Simulation summary

| Crystal | Space group | Method | Shear modulus G [GPa] | Young's modulus (Y) [GPa] |
|---|---|---|---|---|
| BaRh4B4 | #86 | DFT (PBE) | 76 | 200 |
| Ti3MnOs3Ir | #166 | r2SCAN meta-GGA | 134 | 342 |
| MgTh2N3I | #164 | r2SCAN+rVV10 | 23 | 62 |
| La3Si2B12 | #65 | r2SCAN meta-GGA | 122.3 | 291 |
| Pr2Lu3Au4 | P63/mcm | r2SCAN meta-GGA | 12 | 34 |
| NbO | #189 | DFT (PBE) | 55.9 | 155 |
| Cs2HgSiF6 | #225 | r2SCAN meta-GGA | 7 | 19 |
| Li2SnF6 | P-31m | r2SCAN+rVV10 | 45 | 111 |